Computed values

Within PBEsol, ordered In0.8Al0.2Sb [Imm2, No. 44] is found to have a longest In bond length in the first coordination shell of 2.828 angstrom.